First-principles data

Calculations on F on O's site next to Sc on Hf's site in monoclinic HfO2 (space group P21/c) (charge 0, on the O site with 3 Hf at 2.04 to 2.14 Å) with DFT (r2SCAN) yield a mean Bader charge per atom for 2 O atoms lying 3.2 Å from the defect center of -1.32 e, a q_Bader(O) for one atom 3.3 Å from the defect center of -1.35 e, a q_Bader(O) for one atom 3.4 Å from the defect center of -1.35 e, a mean Bader charge per atom for 3 O atoms lying 3.6 Å from the defect center of -1.32 e, a q_Bader(O) for one atom 4.8 Å from the defect center of -1.35 e and a q_Bader(O) for one atom 5.1 Å from the defect center of -1.34 e.